An H atom (of a hydroxyl; nearest O at 0.983 and 1.76 Å; its O has Zn at 1.94 Å (which has 4 O), Zn at 2.03 Å (4 O), Zn at 2.26 Å (4 O)) at interstitial H (charge +1; as a hydroxyl; nearest metals Zn at 2.2 Å, Zn at 2.4 Å, Zn at 2.4 Å, Zn at 2.7 Å and In at 2.7 Å) in amorphous In-Zn-O with In:Zn = 1:5 was studied in LAK on r2SCAN geometries (remark: such values missed their lab check, which had only other elements; a learned potential made the glass; includes a lasting rearrangement of the glass), where its ²H quadrupolar coupling constant (C_Q) equals 0.232 MHz and its EFG asymmetry parameter η equals 0.07.